Computed values

[r2SCAN+U] Na2FeGeF6 [P1]: energy above hull = 150 meV/atom, density = 3.56 g/cm³